Simulation summary

formula & symmetry & functional & result \\
\hline
Pt6Bi2P & C2/m & r2SCAN meta-GGA & phosphorus 3p occupation number per atom 3.4; band center ε_3p − E_F of occupied P states -5.94 eV \\
Zr2TaPt & P4/mmm & r2SCAN meta-GGA & zirconium 4d occupation number per atom 3.1; band center ε_4d − E_F of occupied Zr states -2.12 eV; tantalum 5d occupation number per atom 4.0; band center ε_5d − E_F of occupied Ta states -1.44 eV; platinum 5d occupation number per atom 8.9; band center ε_5d − E_F of occupied Pt states -4.02 eV \\
Sc5ZrIn3 & P6_3/mcm & r2SCAN meta-GGA & indium 5p occupation number per atom 2.8; band center ε_5p − E_F of occupied In states -1.93 eV \\
Er6IrI10 & P-1 & r²SCAN+rVV10 & erbium 5d occupation number per atom 2.0; iridium 5d occupation number per atom 7.8; mean energy of the filled iridium 5d states measured from the valence band edge -3.05 eV; iodine 5p occupation number per atom 5.3; mean energy of the filled iodine 5p states measured from the valence band edge -4.17 eV \\